Calculated properties

PBE0 predicts that KTl2InBr4 [P2/m] (-2.4% biaxial (100) strain at constant perpendicular cell length) has a theoretical band gap of 2.89 eV. optB86b-vdW gives Ti4CN2 [I4/mmm] a theoretical band gap of 0.00 eV.